Calculated properties

With DFT-PBEsol, we obtain for O substituting for C in tetragonal Ti$_2$C (I4$_1$/amd) (substitution level 1/8) a DOS within ~0.4 eV of E$_F$ of 0.573 states/eV per atom.
With PBE+D3, we obtain for Ge substituting for Si in rhombohedral HgSiN$_2$ (R3m) (substitution level 1/7) (remark: doubtful: the average over energy may be far from the value at the Fermi level itself, and can even change the other way) a DOS within ~0.4 eV of E$_F$ of 0.111 states/eV per atom.
Calculations on orthorhombic NbW$_2$VS$_8$ (Pmm2) with PBE+D3(BJ) yield a DOS within ~0.4 eV of E$_F$ of 0.334 states/eV per atom, a spin polarization P close to the Fermi level of -10.95 % and a largest local spin magnetic moment μ$_{spin}$ of 0.566 μ_B.
With DFT (r2SCAN), we obtain for Co2ZrSi2 (I4/mmm) a DOS within ~0.4 eV of E$_F$ of 0.489 states/eV per atom.
Calculations on Sn3Ge5 (P-43m) with DFT-PBE yield a DOS within ~0.4 eV of E$_F$ of 0.088 states/eV per atom.
With DFT (r2SCAN), we obtain for tetragonal Ni$_2$Fe (I4/mmm) a DOS within ~0.4 eV of E$_F$ of 0.704 states/eV per atom, a spin polarization P close to the Fermi level of -61.96 % and a largest local spin magnetic moment μ$_{spin}$ of 2.882 μ_B.
Calculations on P substituting for Se in trigonal GeSe$_2$ (P$\bar{3}$m1) (P doping level: 25%) with rev-vdW-DF2 yield a DOS within ~0.4 eV of E$_F$ of 0.346 states/eV per atom.
With DFT-PBEsol, we obtain for tetragonal Ru$_2$TaTi (P4/mmm) a DOS within ~0.4 eV of E$_F$ of 0.916 states/eV per atom.
With DFT (LDA), we obtain for a neutral Li vacancy in Li (R-3m) (under +2% of biaxial strain in the (111) plane, 36-atom cell) a DOS within ~0.4 eV of E$_F$ of 0.457 states/eV per atom.
With DFT-PBEsol, we obtain for tetragonal GePb$_2$ (I$\bar{4}$m2) a DOS within ~0.4 eV of E$_F$ of 0.277 states/eV per atom.
Calculations on rhombohedral Ta$_3$Hf$_2$C$_5$ (R$\bar{3}$m) with BLYP yield a DOS within ~0.4 eV of E$_F$ of 0.273 states/eV per atom.
With DFT-PBEsol, we obtain for Ga substituting for Cd in rhombohedral CoCdO$_2$ (R$\bar{3}$m) (Ga doping level: 25%) a DOS within ~0.4 eV of E$_F$ of 0.680 states/eV per atom, a spin polarization P close to the Fermi level of -94.57 %, a total spin moment per cell of 11.17 μ_B and a largest local spin magnetic moment μ$_{spin}$ of 2.441 μ_B.
Calculations on rhombohedral Mo$_6$SbS$_8$ (R$\bar{3}$) with DFT-PBEsol yield a DOS within ~0.4 eV of E$_F$ of 0.388 states/eV per atom.
With DFT-PBE, we obtain for Cd substituting for Al in orthorhombic AlZrB$_4$ (Pmmm) (biaxial ε$_∥$ = +1% in (001) ∥ {10-10}_hex of the parent lattice, 12.5% Cd-doped) a DOS within ~0.4 eV of E$_F$ of 0.166 states/eV per atom.
With DFT (r2SCAN), we obtain for Co substituting for Si (next to 1 Si and 3 Sn) in trigonal Si$_3$CSn$_2$ (P3m1) (substitution level 1/12) a DOS within ~0.4 eV of E$_F$ of 0.252 states/eV per atom.
Calculations on Te substituting for As in In3NPAs (P3m1) (1 in 9) with r2SCAN+D3(BJ)-ATM yield a DOS within ~0.4 eV of E$_F$ of 0.073 states/eV per atom.
With DFT-PBEsol, we obtain for orthorhombic ScLa$_3$ (Imm2) a DOS within ~0.4 eV of E$_F$ of 1.660 states/eV per atom.
With DFT (r2SCAN), we obtain for Ga substituting for Sn (site 1 of 2) in triclinic Sn$_2$Si$_3$C$_2$Ge$_3$ (P1) (substitution level 1/6) a DOS within ~0.4 eV of E$_F$ of 0.086 states/eV per atom.
With DFT (r2SCAN), we obtain for orthorhombic TiZr$_5$N$_6$ (Pmmm) a DOS within ~0.4 eV of E$_F$ of 0.350 states/eV per atom.
With DFT-PBE, we obtain for In substituting for Ge (site 2 of 3) in monoclinic ordered Sn$_{0.125}$Ge$_{0.625}$Si$_{0.25}$ (Cm) (In doping level: 5%) (remark: doubtful) a DOS within ~0.4 eV of E$_F$ of 0.122 states/eV per atom.
With DFT-PBE, we obtain for In substituting for Pb (next to 10 Pb and 2 Sb) in Pb4Sb (P-1) (1 in 28) (remark: doubtful: the cells may differ in a second way, such as a distortion that only some of them made, so their differences needn't come from the stated change) a DOS within ~0.4 eV of E$_F$ of 0.553 states/eV per atom.
Calculations on tetragonal BaSiGe (I4$_1$md) with DFT-PBEsol yield a DOS within ~0.4 eV of E$_F$ of 0.341 states/eV per atom and a formation energy referenced to the I41/amd phases of BaGe$_2$ and BaSi$_2$ of 13.64 meV/atom.
Calculations on orthorhombic Ni$_2$MnScP$_2$ (Pmc2$_1$) with DFT-PBEsol yield a DOS within ~0.4 eV of E$_F$ of 0.547 states/eV per atom, a spin polarization P close to the Fermi level of -1.98 % and a largest local spin magnetic moment μ$_{spin}$ of 2.930 μ_B.
Calculations on a freestanding sheet of Sn$_2$HfSTe$_3$Se$_2$ with DFT-PBEsol yield a DOS within ~0.4 eV of E$_F$ of 0.252 states/eV per atom and an enthalpy of mixing from the two-dimensional end members HfSn$_2$SSe$_5$ and HfSn$_2$STe$_5$ of the same structure type of 21.76 meV/atom.